Simulation summary

DFT-PBE gives barium antimonate (11-20) in No. 162 (d_slab = 10.8 Å) an E_surf of 0.94 J/m^2.

DFT (LDA) predicts that Ga2AlN3 (010) in No. 71 (d_slab = 8.3 Å) (remark: doubtful: it includes the strain energy of another functional's geometry) has an E_surf of 1.40 J/m^2.

r²SCAN+D3(BJ)-ATM predicts that ordered Sc0.5In0.5N (110) in No. 123 (d_slab = 11.5 Å) has an E_surf of 1.30 J/m^2.

DFT-PBEsol gives the (100) surface of Cd2Hg2ZnS5 in Imm2 (4.1 Å film) an E_surf of 0.29 J/m^2.

DFT-PBE predicts that the (11-20) surface of GeSiCSn in P3m1 (5.6 Å film) (remark: doubtful: it includes the strain energy of another functional's geometry) has an E_surf of 0.95 J/m^2.

PBE+D3 predicts that AgInSn (010) in No. 38 (d_slab = 8.7 Å) (remark: doubtful: it includes the strain energy of another functional's geometry) has an E_surf of 0.77 J/m^2.

DFT-PBEsol gives the (100) surface of TaWMo in Fmm2 (8.0 Å film) (remark: doubtful: it includes the strain energy of another functional's geometry) an E_surf of 3.80 J/m^2.

DFT (LDA) predicts that ordered Ga0.2Al0.8As (11-20) in No. 160 (d_slab = 8.1 Å) (remark: doubtful: it includes the strain energy of another functional's geometry) has an E_surf of 0.88 J/m^2.

SevenNet-0 (machine-learned potential) gives yttrium nitride (001) in No. 225 (d_slab = 7.2 Å) an E_surf of 0.94 J/m^2.

DFT-PBEsol gives niobium (110) in No. 229 (d_slab = 9.4 Å) (remark: doubtful: it includes the strain energy of another functional's geometry) an E_surf of 2.27 J/m^2. In the lab, Nb (Im-3m) shows a mean surface energy of 2.1 J/m² (high temperature, near melting point).

DFT-PBE gives the (110) surface of orthorhombic tridymite (silica) in No. 20 (d_slab = 4.4 Å) an E_surf of 0.51 J/m^2. Experimentally, SiO2 (phase not stated) has a mean surface energy of 0.287 J/m².

DFT-r2SCAN gives HfMoCN (11-20) in No. 156 (d_slab = 9.0 Å) (remark: doubtful: it includes the strain energy of another functional's geometry) an E_surf of 2.76 J/m^2.

WC gives silver indium selenide (100) in No. 129 (d_slab = 5.9 Å) (remark: doubtful: it includes the strain energy of another functional's geometry) an E_surf of 0.56 J/m^2.

LAK predicts that cubic cadmium telluride (110) (d_slab = 9.3 Å) (remark: doubtful: it includes the strain energy of another functional's geometry) has an E_surf of 0.29 J/m^2.

DFT-r2SCAN predicts that molybdenum mononitride (10-10) in No. 194 (d_slab = 7.4 Å) (remark: doubtful: it includes the strain energy of another functional's geometry) has an E_surf of 2.29 J/m^2.

RPBE predicts that tantalum pentoxide (010) in No. 59 (d_slab = 19.5 Å) (remark: doubtful: it includes the strain energy of another functional's geometry) has an E_surf of 0.39 J/m^2.

rigid-ion Morse (force field) gives rock-salt strontium oxide (110) in No. 225 (d_slab = 9.0 Å) an E_surf of 1.09 J/m^2.

DFT-PBE gives Cs2NaScF6 (110) in No. 225 (d_slab = 6.1 Å) (remark: doubtful: it includes the strain energy of another functional's geometry) an E_surf of 0.40 J/m^2.

DFT-r2SCAN predicts that η-AuSn4 (001) in No. 68 (d_slab = 9.8 Å) has an E_surf of 0.44 J/m^2.

PBE+D3(BJ) predicts that δ-H4NBr (110) (d_slab = 8.4 Å) (remark: doubtful: it includes the strain energy of another functional's geometry) has an E_surf of 0.26 J/m^2.

rigid-ion Morse (force field) gives gamma-lithium aluminate (001) (d_slab = 9.4 Å) an E_surf of 2.00 J/m^2.

rev-vdW-DF2 gives niobium phosphide (110) in No. 109 (d_slab = 5.9 Å) (remark: doubtful: it includes the strain energy of another functional's geometry) an E_surf of 2.44 J/m^2.

DFT-PBEsol predicts that B1 niobium carbide (001) (d_slab = 4.5 Å) (remark: doubtful: it includes the strain energy of another functional's geometry) has an E_surf of 1.91 J/m^2. When NbC (Fm-3m) is measured, the mean surface energy is 2.35 J/m².

SCAN gives niobium arsenide (110) in No. 109 (d_slab = 7.3 Å) (remark: doubtful: it includes the strain energy of another functional's geometry) an E_surf of 2.03 J/m^2.